First-principles data

- Al1 In2 La3 (P3̄m1): r2SCAN absorption cross section per unit volume of a small sphere in water from 400 to 700 nm 17 μm²/μm³, absorption cross section per unit volume of a small sphere in water from 700 to 1350 nm 3.6 μm²/μm³